Computed values

Task: estimate the r²SCAN+U result for CrMoF5 (space group P21/c).
Answer: Cr–F nearest-neighbor distance 1.94 Å and Mo–F nearest-neighbor distance 2.02 Å

Q: What does r²SCAN+rVV10 give for Cr2TaSe6 (space group C2/m)?
A: The average volume of chromium atoms by Bader partitioning is 10.2 Å3, the average volume of tantalum atoms by Bader partitioning is 13.0 Å3 and the average volume of selenium atoms by Bader partitioning is 27.4 Å3.

Task: estimate the r²SCAN+rVV10 result for La4AsSeS2 (space group #10).
Answer: width of the hyperbolic region 0.00 eV and mean imaginary part of the interband dielectric function from 800 to 2500 nm 7.3

Q: What does r²SCAN give for BaMg3Pt (space group #221)?
A: The elastic shear modulus is 22.1 GPa, the E-modulus is 57.1 GPa, the lateral contraction ratio ν is 0.29, the crystallographic density Dx is 4.92 g/cc, the incompressibility K is 45.4 GPa and the universal elastic anisotropy index is 1.7.

Task: estimate the r²SCAN+rVV10 result for Ba2SrCa3Te6 (space group #12).
Answer: elastic shear modulus 22.7 GPa, E-modulus 56.5 GPa, lateral contraction ratio ν 0.25, crystallographic density Dx 4.75 g/cc, incompressibility K 37.3 GPa and universal elastic anisotropy index 0.91

Task: estimate the r²SCAN result for AgAuTeS3 (space group #11).
Answer: tellurium 5p occupation number per atom 3.7, centre of gravity of the occupied Te 5p states with respect to the Fermi energy -3.91 eV, sulfur 3p occupation number per atom 4.6 and centre of gravity of the occupied S 3p states with respect to the Fermi energy -3.72 eV

Task: estimate the HSE06 result for MnIn3Br5 (space group #140).
Answer: magnitude of the largest Mn magnetic moment within atomic spheres 4.42 μ_B

Task: estimate the HSE06 result for La2Mn2Se5 (space group #46).
Answer: calculated min. direct gap 1.77 eV

Q: What does r²SCAN give for Ba3MgSb2O9 (space group #194)?
A: The average Bader charge of Ba is 1.61 e, the average Bader charge of Mg is 1.78 e, the average Bader charge of Sb is 2.97 e and the average Bader charge of O is -1.39 e.

Q: What does r²SCAN+U shifted to the HSE06 gap give for Ni6OF11 (space group #1)?
A: The 589 nm refractive index along an indicatrix axis inclined at 44° to a is 1.57, the principal refractive index at 589 nm (axis inclined 41° to c) is 1.68 and the 589 nm refractive index along an indicatrix axis inclined at 46° to a is 1.69.

Task: estimate the r²SCAN result for YPdPt2Ge2 (space group #164).
Answer: Fermi-level density of states 0.37 per eV per atom

Task: estimate the r²SCAN+rVV10 result for Hg(BF4)Cl (space group C2/m).
Answer: ΔHf -2.29 eV atom⁻¹

Q: What does r²SCAN give for La3Co4Zn2 (space group #12)?
A: The unscreened plasma frequency is 2.08 eV, the root-mean-square Fermi velocity is 2.37 ×10⁵ m/s, the ρ0 × λ is 29.8 ×10⁻¹⁶ Ω m², the minimum unscreened plasma frequency is 1.27 eV, the largest intraband plasma frequency is 2.90 eV and the ρ0λ along the best axis is 16.0 ×10⁻¹⁶ Ω m².

Task: estimate the r²SCAN+rVV10 result for C15H12ClNO2 (space group #5).
Answer: elastic stiffness C46 0.2 GPa

Q: What does r²SCAN+rVV10 give for chalcopyrite MgSnAs2?
A: The occupied As 4p band center relative to the valence band maximum is -2.08 eV.

Q: What does r²SCAN give for Y2AgCuO4 (space group #187)?
A: The bulk modulus B is 121 GPa.